DFT results

Formula; System; Method; Remark; Energy relative to the wurtzite phase [meV per formula unit]
layered hexagonal AlN alloyed with Zn and Si (12.5% and 12.5% of the cation sublattice, respectively), flat layers imposed; stress-free, Al36Zn6Si6N48 SQS supercell, one configuration; r2SCAN meta-GGA; not checked against measurements; 298.2
Zn/Ti co-doped zinc-blende AlN (25% Zn and 25% Ti, as fractions of cation sites); stress-free, Al24Zn12Ti12N48 SQS supercell, one configuration; r2SCAN meta-GGA; not checked against measurements; 40.4
zinc blende AlN with Ga on 66.7% of the cation sites; stress-free, one quasi-random Ga32Al16N48 cell; HSE06 on r2SCAN+rVV10 geometries; not checked against measurements; 25.1
rocksalt Al0.75Sc0.25N co-doped with 8.33% Hf on the cation sublattice and 8.33% C on the anion sublattice; stress-free, Al32Sc12Hf4C4N44 SQS supercell, one configuration; r2SCAN+rVV10; this method missed its lab check; 138.2
rock salt Al0.67Sc0.33N with In on 12.5% of the cation sites; stress-free, one quasi-random Al26Sc16In6N48 cell; HSE06 on r2SCAN+rVV10 geometries; the same calculation in r2SCAN+rVV10 missed its lab check; 192.8
B1-phase GaN with Lu occupying 41.7% of cation sites; stress-free, Ga28Lu20N48 SQS supercell, one configuration; r2SCAN+rVV10; this method missed its lab check; 299.7
Al0.83Sc0.17N in the flat-layer P6_3/mmc-type hexagonal structure (planarity imposed), 12.5% of cation sites occupied by Y; stress-free, Al34Sc8Y6N48 SQS supercell, one configuration; HSE06 on r2SCAN+rVV10 geometries; not checked against measurements; 138.2
rock salt AlN with Y on 16.7% of the cation sites; stress-free, one quasi-random Al40Y8N48 cell; HSE06 on r2SCAN+rVV10 geometries; the same calculation in r2SCAN+rVV10 missed its lab check; 263.8
Al0.83Sc0.17N in the flat-layer P6_3/mmc-type hexagonal structure (planarity imposed), 2.08% of cation sites occupied by Gd; stress-free, Al39Sc8GdN48 SQS supercell, one configuration; r2SCAN+rVV10; not checked against measurements; 153.0
rock salt ZnO with Na on 25% of the cation sites and Ga on 25% of the cation sites; stress-free, one quasi-random Zn24Na12Ga12O48 cell; DFT-LDA; the same calculation in r2SCAN+rVV10 missed its lab check; -32.7
layered hexagonal GaN, held flat, with Si substituted on 18.8% of cation sites and 6.25% of cation sites left vacant for charge compensation; stress-free, Ga36Si9N48 SQS supercell, one configuration; DFT-LDA; not checked against measurements; 410.4
ZB AlN:Ca,O (4.17% of cations replaced by Ca, 4.17% of anions by O); stress-free, Al46Ca2N46O2 SQS supercell, one configuration; DFT-LDA; not checked against measurements; 53.0